Calculated properties

Within rev-vdW-DF2, EtCpH adsorbed on Si-terminated CoSi2(111) (EtCpH: 1-ethylcyclopentadiene) is found to have a change in zero-point energy upon adsorption of 0.04 eV, a Bader net charge Q_ads of -1.18 e, a ΔΦ_ads at an area of 1.12 nm² per adsorbate of -0.77 eV and a highest unscaled harmonic adsorbate frequency ω_max of 3059 cm^-1.
Within rev-vdW-DF2, CH3Br adsorbed on Mo(111) is found to have a change in zero-point energy upon adsorption of -0.01 eV, a Bader net charge Q_ads of -0.17 e, a ΔΦ_ads at an area of 1.2 nm² per adsorbate of -0.58 eV and a highest unscaled harmonic adsorbate frequency ω_max of 3116 cm^-1.